Cr(C$_{2}$H$_{8}$N$_{2}$)(H$_{2}$O)$_{4}$³⁺ (aq), octahedral, quartet, ligand bound by 2 amine N; ligand, in any protonation state: ethylenediamine
functional: B3LYP-D4/C-PCM with no outer waters
bond length from Cr to the ligand's amine N: 2.053 Å
shortest bond length from Cr to water: 2.008 Å
longest bond length from Cr to water: 2.031 Å